DFT results

[DFT (r2SCAN)] Be1 S2 Zn1, (010)-oriented film, approximately 12 Å in thickness, {10-10}-oriented in the parent hexagonal frame, selenium in place of the outermost sulfur: ionization potential = 5.84 eV
[hybrid DFT (HSE06)] Ga5 Ru1 Y1 (space group P4/mmm, #123): near-Fermi-level density of states (DOS, window half-width ≈ 0.4 eV) = 0.283 states/eV per atom
[DD-r²SCANH] zincblende BeSe (space group F-43m, #216): theoretical maximum gap around the Fermi energy = 4.075 eV, theoretical HOMO-LUMO gap = 4.075 eV [measured: band gap = 4.2 eV]
[DFT-PBEsol] Cr2GaC MAX phase (space group P63/mmc, #194): near-Fermi-level density of states (DOS, window half-width ≈ 0.4 eV) = 0.902 states/eV per atom
[DFT (LDA)] Ba1 K2 O9 Ta3 (space group P-3m1, #164): near-Fermi-level density of states (DOS, window half-width ≈ 0.4 eV) = 0.142 states/eV per atom
[TM] BaRu2BP (space group I4mm), (100) surface, 6.0 Å film: work function φ = 3.70 eV
[DFT (r2SCAN)] Co3 Ni1 O8 (space group R-3m, #166) (remark: doubtful: the cell's symmetry or starting geometry may have kept it from a lower structure): near-Fermi-level density of states (DOS, window half-width ≈ 0.4 eV) = 0.552 states/eV per atom, spin polarization near the Fermi level = -79.12 %, maximum site-projected spin moment = 0.730 μB
[DFT (r2SCAN)] Hg1 Tl1 (space group Pm-3m, #221): near-Fermi-level density of states (DOS, window half-width ≈ 0.2 eV) = 0.510 states/eV per atom, average Fermi velocity = 11.29 10⁵ m/s